First-principles data

TM predicts that the (101) surface of Mg2TiAu3 in P4/mmm (12.1 Å film) has a workfunction of 4.01 eV.
DFT-r2SCAN gives the Ga_{Mg} defect in cubic magnesium carbide Mg2C in Fm-3m, cubic (substitution level 1/16) a lattice parameter a of 5.396 Å, an average distance from the impurity site to the 4 nearest atoms of 2.291 Å and a relative change in mean atomic volume of -1.015 %.
SevenNet-l3i5 (machine-learned potential) predicts that trigonal NaLiCa2In2F12 in P3, trigonal has a cell volume per atom of 11.8 Å3/atom.
DFT-HSE06 predicts that the V_{Mg}^0 defect in tetragonal magnesium iridium silicide Mg2IrSi2 in P4/mbm, tetragonal (40-atom cell, chemical potentials of the pure elements) (remark: doubtful: it includes the strain energy of another functional's geometry) has a formation enthalpy of 1.83 eV.